With r2SCAN on r2SCAN+rVV10 geometries, we obtain for the reaction Hf-O + NH3 → Hf-NH2 + H-O of one molecule with one Hf-O bond in amorphous Hf2Si2O5N2 (lowest found in a search over such bonds) (remark: barely checked against measurements; a learned potential made the glass; probably about 0.2 eV too low, to judge by coupled cluster on molecules; the search is unsure in glasses with a metal; includes a lasting rearrangement of the glass) a barrier height ΔE‡ relative to the infinitely separated molecule and glass of 0.00 eV.
Calculations on an O atom (bonded to 2 Ga and 1 Zn; 2.84 Å from the defect) at interstitial H (charge -1; as H on metal; nearest metals Ga at 1.5 Å, Ga at 2.4 Å, Ga at 2.6 Å, Ga at 3.0 Å and Ga at 3.1 Å) in amorphous Ga-Zn mixed oxide with a molar Ga-to-Zn ratio of 5:1 with r²SCAN (remark: such values missed their lab check; a learned potential made the glass; usually not the lowest form at this charge) yield a C_Q(¹⁷O) of 4.88 MHz and an asymmetry parameter of the nuclear quadrupole interaction of 0.63.